formula	system	functional	atoms-in-molecules (AIM) charge on Hf in the ground state [e]	net Bader charge of the core-ionized hafnium atom, core-hole charge included [e]
HfO2(-111) (monoclinic, clean surface)	surface Hf atom (bonded to 6 O, and to C of the adsorbate; 0.8 Å below the adsorbate-free surface's top heavy atom) beside intact adsorbed AlMe3, coverage 0.76 per nm²	r2SCAN on r2SCAN+rVV10 geometries	2.63	2.73